Simulation summary

Calculations on Cr4Sb2P3 [Pmn21] with r2SCAN+rVV10 yield a net moment of 0.3 μB/atom.
Calculations on Mg2MnN4W [P2_1, #4] with DFT (r2SCAN) yield a net moment of 0.0 μB/atom.